DFT results

1. a-Ti0.7Zr0.3O2/4H-SiC interface: r²SCAN with hybrid band edges (remark: a learned potential made the glass; this method failed a lab check: barrier for electrons) electron barrier -0.477 eV
2. film of NiGe on AlN(10-10): r²SCAN with HSE06 band edges (remark: this method failed its lab check) electron barrier 2.77 eV, hole barrier 2.84 eV
3. single-layer h-BN supported on Zr(10-10): r²SCAN+rVV10 with HSE06 band edges electron barrier 1.67 eV, hole barrier 3.951 eV
4. Ni(001)/LaPO4(010) interface: r²SCAN+rVV10 with HSE06 band edges electron barrier 3.82 eV
5. Hf(10-11) (P63/mmc)/GaAs(110) (F-43m) contact: r²SCAN+rVV10 with HSE06 band edges (remark: this method failed a lab check: a barrier's change between two metals on one substrate) electron barrier 0.42 eV, hole barrier 0.89 eV [expt.: Hf on GaAs: Schottky barrier for electrons 0.72 eV (300 K), Schottky barrier for holes 0.68 eV (300 K)]
6. film of Pt2Si on diamond(111): r²SCAN with HSE06 band edges (remark: this method failed its lab check) electron barrier 4.43 eV, hole barrier 0.87 eV
7. film of Ru2Si on 4H-SiC(0001): r²SCAN with HSE06 band edges (remark: this method failed its lab check) electron barrier 1.24 eV, hole barrier 1.90 eV
8. film of TiAl on ZnO(0001): r²SCAN with HSE06 band edges (remark: this method failed its lab check) electron barrier -0.53 eV, hole barrier 3.03 eV
9. amorphous Dy0.6Ga0.4O1.5 on 4H-SiC: r²SCAN with hybrid band edges (remark: a learned potential made the glass; this method failed a lab check: barrier for electrons; 4f levels left out) electron barrier -0.268 eV
10. film of Nb5Si3 on Si(001), with Zr segregation: r²SCAN with HSE06 band edges (remark: this method failed its lab check) electron barrier 0.31 eV, hole barrier 0.81 eV
11. film of Pb on Ga2AsSb(001): r²SCAN with HSE06 band edges (remark: this method failed a lab check: a barrier's change between two contacts on one III–V crystal; this method failed a lab check: a barrier's change between two nitrides or other such compounds on Si or Ge) electron barrier 0.29 eV, hole barrier 0.12 eV
12. film of Ir on α-Ga2O3(0001): r²SCAN with HSE06 band edges (remark: this method failed its lab check) electron barrier 1.04 eV, hole barrier 3.59 eV [expt.: Ir on Ga2O3 (β): Schottky barrier for electrons 1.29 eV (n-type, e-beam evaporated contact, ideality factor 1.45, I-V)]
13. a-Ta0.8Zr0.2O2.4/Si interface: r²SCAN with hybrid band edges (remark: a learned potential made the glass; this method failed its lab check) electron barrier 0.73 eV, hole barrier 3.716 eV
14. a-Ho0.7Si0.3O1.41N0.16/Ge interface: r²SCAN with hybrid band edges (remark: a learned potential made the glass; this method failed its lab check; 4f levels left out) electron barrier 2.569 eV, hole barrier 2.404 eV
15. film of Pt on AlAs(001): r²SCAN with HSE06 band edges (remark: this method failed a lab check: a barrier's change between two contacts on one III–V crystal; this method failed a lab check: a barrier's change between two nitrides or other such compounds on Si or Ge) electron barrier 1.04 eV, hole barrier 0.95 eV [expt.: Pt on AlAs: Schottky barrier for electrons 1 eV (300 K, n-type, highest reported value)]
16. NbSe2(0001) (P63/mmc)/SiC(110) (F-43m) contact: r²SCAN+rVV10 with HSE06 band edges (remark: this method failed a lab check: a barrier's change between two metals on one substrate) electron barrier 1.01 eV, hole barrier 1.22 eV